Calculated properties

Y on Hf's site in monoclinic HfO2 [P21/c] (charge -1, no free-carrier scattering, averaged over directions) was studied in r²SCAN + T-matrix and Boltzmann transport (remark: this method missed its lab check on dopants that give free carriers; the defect's scattering is probably a little low; the host's anharmonic force constants fit less well than usual), where its lattice thermal conductivity (LTC) with 1 × 10^17 defects/cm^3 at room temperature equals 13.0 W/m·K, its κ$_{ph}$ (T = 300 K, n$_{def}$ = 1 × 10¹⁸ cm⁻³) equals 13.0 W/m·K, its κ$_{L}$ at room temperature with 1 × 10¹⁹ defects/cm³ equals 12.9 W/m·K, its lattice thermal conductivity at room temperature for a defect concentration of 1 × 10²⁰ cm⁻³ equals 12.2 W/m·K and its 300 K lattice thermal conductivity at a defect density of 1E21 cm-3 equals 8.89 W/m·K.
Within r²SCAN + T-matrix and Boltzmann transport, Na in an interstitial position in 4H-silicon carbide [#186] (4H host, 1×10²⁰ defects per cm³ in charge state +1, scattering by free electrons and holes omitted) (remark: this method missed its lab check on dopants that give free carriers; the defect's scattering is probably a little low) is found to have a lattice thermal conductivity perpendicular to the c axis at room temperature of 308 W/m·K and a phonon thermal conductivity parallel to the c-axis at room temperature of 264 W/m·K.
A Ru-on-Al substitution in α-alumina [#167] (q = -1, defect density 1×10²⁰ cm⁻³, without phonon-carrier scattering, orientational average) was studied in r²SCAN + T-matrix and Boltzmann transport (remark: this method missed its lab check on dopants that give free carriers; the defect's scattering is probably a little low), where its phonon thermal conductivity at room temperature with defect-induced force-constant changes but no mass difference equals 34.2 W/m·K.
Within PBEsol (partly with r²SCAN force constants) + T-matrix and Boltzmann transport, Mo on Ga's site in wurtzite GaN [P63mc] (charge +1, 2 unpaired electrons, no free-carrier scattering, averaged over directions) (remark: the same calculation in r2SCAN missed its lab check on dopants that give free carriers; the defect's scattering is probably a little low; leaves out scattering by the defect's spin or reorientation; from a small supercell, whose images affect the defect strongly) is found to have a lattice thermal conductivity (LTC) with 1 × 10^17 defects/cm^3 at room temperature of 224 W/m·K, a κ$_{ph}$ (T = 300 K, n$_{def}$ = 1 × 10¹⁸ cm⁻³) of 222 W/m·K, a κ$_{L}$ at room temperature with 1 × 10¹⁹ defects/cm³ of 202 W/m·K, a lattice thermal conductivity at room temperature for a defect concentration of 1 × 10²⁰ cm⁻³ of 130 W/m·K and a 300 K lattice thermal conductivity at a defect density of 1E21 cm-3 of 52.2 W/m·K.
An Er-on-Ga substitution in beta-gallium oxide (1 × 10²⁰ charge-neutral defects per cm³ on octahedral gallium sites, mean over crystal directions) was studied in PBEsol (partly with r²SCAN force constants) + T-matrix and Boltzmann transport (remark: the same calculation in r2SCAN missed its lab check), where its κ$_{lat}$ at room temperature with boundary scattering (L = 20 nm) equals 5.04 W/m·K, its κ$_{lat}$ at room temperature with boundary scattering (L = 100 nm) equals 7.41 W/m·K and its κ$_{lat}$ at room temperature with boundary scattering (L = 1000 nm) equals 10.5 W/m·K.
Within PBEsol (partly with r²SCAN force constants) + T-matrix and Boltzmann transport, the B vacancy in cubic boron arsenide (charge state -3, free-carrier scattering neglected, defect concentration 1 × 10²⁰ cm⁻³) (remark: the same calculation in r2SCAN missed its lab check on dopants that give free carriers; from a small supercell, whose images affect the defect strongly; a lower structure may have been missed; this charge state may not be the stable one) is found to have a κ$_{lat}$ at room temperature with boundary scattering (L = 20 nm) of 15.6 W/m·K, a κ$_{lat}$ at room temperature with boundary scattering (L = 100 nm) of 34.0 W/m·K and a κ$_{lat}$ at room temperature with boundary scattering (L = 1000 nm) of 57.7 W/m·K.
Within r²SCAN + T-matrix and Boltzmann transport, an As-on-Al substitution in wurtzite aluminum nitride (-2 charge state, As relaxed off-center, excluding scattering by free carriers, orientationally averaged) (remark: this method missed its lab check on dopants that give free carriers; the defect's scattering is probably a little low) is found to have a lattice thermal conductivity (LTC) with 1 × 10^17 defects/cm^3 at room temperature of 342 W/m·K, a κ$_{ph}$ (T = 300 K, n$_{def}$ = 1 × 10¹⁸ cm⁻³) of 323 W/m·K, a κ$_{L}$ at room temperature with 1 × 10¹⁹ defects/cm³ of 231 W/m·K and a lattice thermal conductivity at room temperature for a defect concentration of 1 × 10²⁰ cm⁻³ of 92.8 W/m·K.
An As-on-O substitution in B1 magnesium oxide (defect density 1e20 cm-3, +1 charge state, 2 unpaired spins, electron-phonon scattering not included) was studied in HSE06 (partly with r²SCAN force constants) + T-matrix and Boltzmann transport (remark: the same calculation in r2SCAN missed its lab check on dopants that give free carriers; leaves out scattering by the defect's spin or reorientation), where its lattice thermal conductivity κ$_{L}$ at room temperature in the mass-only approximation for defect scattering equals 45.8 W/m·K.